- disordered RuO2 layer on Ru(0001), with 3.8 OH per nm² (a model of ruthenium's native oxide) versus amorphous SiO2 with 4.1 OH per nm², initial uptake of WF6 with no inhibitor, precursor pressure at the surface 10 Pa: transition-state theory on optB88-vdW//r²SCAN+rVV10 (no better than guessing on published processes) (remark: r2SCAN+rVV10 missed its lab check on sticking probabilities; first steps on ideal surfaces, not a film's selectivity; one patch of a glass that a learned potential made; the limits are for a further step that takes 1 s or no time; the slab has a lower form; this approach missed its lab check on selectivity; uptake on oxidised Ru may be too low) lower end of the estimated range of log10 of the oxidised Ru versus SiO2 uptake-rate ratio at 250 °C 3.6, lower end of the estimated range of log10 of the oxidised Ru versus SiO2 uptake-rate ratio at 400 °C 2.6, lower end of the estimated range of log10 of the oxidised Ru versus SiO2 uptake-rate ratio at 550 °C 2.3, upper limit of the base-10 logarithm of the uptake rate on oxidised ruthenium relative to SiO2 at 250 °C 5.8, upper limit of the base-10 logarithm of the uptake rate on oxidised ruthenium relative to SiO2 at 400 °C 4.8, upper limit of the base-10 logarithm of the uptake rate on oxidised ruthenium relative to SiO2 at 550 °C 4.1